1. TiCl4/Al(CH3)2Cl/H2 thermal ALD process for TiAl on Al-terminated γ-TiAl(110), doses: 10 Pa for 2 s then 100 Pa for 10 s then 100 Pa for 10 s, with 5 s purges: a mean-field microkinetic model on rev-vdW-DF2 (worse than guessing on published processes) (remark: this model missed its lab check; saturation is unsure, as dense layers rebuild the surface; no growth of TiAl, with solid C favoured; that may be false, as this functional puts deposition too far uphill; not yet steady) net growth per cycle of aluminum at a deposition temperature of 300 °C 0.018 atoms/nm², net growth per cycle of titanium at a deposition temperature of 300 °C 0.00 atoms/nm²
2. three-step thermal Al3Ti ALD on Al-terminated Al3Ti(110) (pulse sequence Ti(CH3CH(CH3)O)4 → AlI3 → H2), doses: 10 Pa for 2 s then 100 Pa for 10 s then 100 Pa for 10 s, with 5 s purges: a mean-field microkinetic model on RPBE//rev-vdW-DF2 (worse than guessing on published processes) (remark: this model missed its lab check; the model has no sink for the precursor's carbon, so any that stays limits growth; saturation is unsure, as dense layers rebuild the surface; no growth of Al3Ti; that may be false, as this functional puts deposition too far uphill) net growth per cycle of aluminum at a deposition temperature of 100 °C 0.00 atoms/nm², net growth per cycle of titanium at a deposition temperature of 100 °C 0.00 atoms/nm², net growth per cycle of aluminum at a deposition temperature of 200 °C -0.054 atoms/nm², net growth per cycle of titanium at a deposition temperature of 200 °C -0.018 atoms/nm²
3. thermal ALD of RhAl on Al/Rh-terminated RhAl(110) from [RhCl(CO)2]2, then Al(CH3)3, doses: 10 Pa for 2 s then 100 Pa for 10 s, with 5 s purges: a mean-field microkinetic model on rev-vdW-DF2 (worse than guessing on published processes) (remark: this model missed its lab check; growth from the precursor alone may be false; the model has no sink for the precursor's carbon, so any that stays limits growth; saturation is unsure, as dense layers rebuild the surface; unlimited, CVD-like growth from an endless supply of gas, off the film's composition, with solid C favoured) net growth per cycle of aluminum at a deposition temperature of 300 °C 1.7 atoms/nm², net growth per cycle of rhodium at a deposition temperature of 300 °C 4.5 atoms/nm²
4. thermal ALD of IrAl on Al/Ir-terminated IrAl(110) from IrCp(CO)2, then Al(N(CH3)2)3, then H2, doses: 10 Pa for 2 s then 100 Pa for 10 s then 100 Pa for 10 s, with 5 s purges: a mean-field microkinetic model on RPBE//rev-vdW-DF2 (worse than guessing on published processes) (remark: this model missed its lab check; the model has no sink for the precursor's carbon, so any that stays limits growth; self-limited growth, with solid C favoured) net growth per cycle of aluminum at a deposition temperature of 400 °C 0.32 atoms/nm², net growth per cycle of iridium at a deposition temperature of 400 °C 0.32 atoms/nm²
5. thermal ALD of RuAl on Al-terminated RuAl(100) from Ru(chd)(CO)3, then Al(CH3)3, then H2, doses: 10 Pa for 2 s then 100 Pa for 10 s then 100 Pa for 10 s, with 5 s purges, chd: 1,3-cyclohexadiene: a mean-field microkinetic model on optB88-vdW//rev-vdW-DF2 (worse than guessing on published processes) (remark: this model missed its lab check; growth from the precursor alone may be false; the model has no sink for the precursor's carbon, so any that stays limits growth; growth, off the film's composition, with solid Al2O3 favoured; the co-reactant alone keeps depositing its own metal) net growth per cycle of aluminum at a deposition temperature of 400 °C 2.8 atoms/nm², net growth per cycle of ruthenium at a deposition temperature of 400 °C 0.34 atoms/nm²
6. thermal ALD of NiAl on Al/Ni-terminated NiAl(110) from Ni(EtCp)2, then Al(C2H5)3, doses: 10 Pa for 2 s then 100 Pa for 10 s, with 5 s purges: a mean-field microkinetic model on rev-vdW-DF2 (worse than guessing on published processes) (remark: this model missed its lab check; growth from the precursor alone may be false; the model has no sink for the precursor's carbon, so any that stays limits growth; the cycles deposit an excess of the co-reactant's metal, with solid C favoured; the co-reactant alone keeps depositing its own metal; the precursor alone deposits more if its residues can form a compound) net growth per cycle of aluminum at a deposition temperature of 400 °C 2.3 atoms/nm², net growth per cycle of nickel at a deposition temperature of 400 °C 0.00 atoms/nm²
7. thermal ALD of CoAl on Al/Co-terminated CoAl(110) from Co(EtCp)2, then AlH(CH3)2, doses: 10 Pa for 2 s then 100 Pa for 10 s, with 5 s purges: a mean-field microkinetic model on RPBE//rev-vdW-DF2 (worse than guessing on published processes) (remark: this model missed its lab check; the model has no sink for the precursor's carbon, so any that stays limits growth; no growth of CoAl, with solid C favoured; that may be false, as this functional puts deposition too far uphill) net growth per cycle of aluminum at a deposition temperature of 100 °C 0.00 atoms/nm², net growth per cycle of cobalt at a deposition temperature of 100 °C 0.00 atoms/nm², net growth per cycle of aluminum at a deposition temperature of 200 °C 0.00 atoms/nm², net growth per cycle of cobalt at a deposition temperature of 200 °C 0.00 atoms/nm², net growth per cycle of aluminum at a deposition temperature of 400 °C 0.00 atoms/nm², net growth per cycle of cobalt at a deposition temperature of 400 °C 0.00 atoms/nm²
8. thermal ALD of CuAl2 on Al-terminated θ-CuAl2(001) from [CuI]3, then Al(CH3)3, then H2, doses: 10 Pa for 2 s then 100 Pa for 10 s then 100 Pa for 10 s, with 5 s purges: a mean-field microkinetic model on optB88-vdW//rev-vdW-DF2 (worse than guessing on published processes) (remark: this model missed its lab check; growth from the precursor alone may be false; saturation is unsure, as dense layers rebuild the surface; no growth of CuAl2; that may be false, as this functional puts deposition too far uphill) net growth per cycle of aluminum at a deposition temperature of 100 °C 0.00 atoms/nm², net growth per cycle of copper at a deposition temperature of 100 °C 0.064 atoms/nm²
9. thermal ALD, film: Al3Ta, starting surface: Al3Ta(110), Al-terminated, pulse sequence: TaBr5, Al(CH3)2Cl, H2, doses: 10 Pa for 2 s then 100 Pa for 10 s then 100 Pa for 10 s, with 5 s purges: a mean-field microkinetic model on r2SCAN+rVV10//rev-vdW-DF2 (worse than guessing on published processes) (remark: this model missed its lab check; saturation is unsure, as dense layers rebuild the surface; the cycles deposit an excess of the co-reactant's metal, off the film's composition, with solid C favoured; the amount may depend on the film's assumed reach; the co-reactant alone keeps depositing its own metal) net growth per cycle of aluminum at a deposition temperature of 400 °C 110 atoms/nm², net growth per cycle of tantalum at a deposition temperature of 400 °C 4.7 atoms/nm²
10. thermal ALD of Al3Sc on Al/Sc-terminated Al3Sc(111) using Sc(acac)3 followed by Al(CH3)3, doses: 10 Pa for 2 s then 100 Pa for 10 s, with 5 s purges, acac: acetylacetonate: a mean-field microkinetic model on rev-vdW-DF2 (worse than guessing on published processes) (remark: this model missed its lab check; the model has no sink for the precursor's carbon, so any that stays limits growth; no growth of Al3Sc, with solid C favoured; that may be false, as this functional puts deposition too far uphill) net growth per cycle of aluminum at a deposition temperature of 200 °C 0.00 atoms/nm², net growth per cycle of scandium at a deposition temperature of 200 °C 0.00 atoms/nm²